Calculated properties

- spinel ZnCr$_2$O$_4$: rVV10 (remark: in its own antiferromagnetic order) net moment 0.00 μB per atom
- Zr$_2$Co [I4/mcm, no. 140]: r²SCANh (remark: in its own antiferromagnetic order) net moment 0.00 μB per atom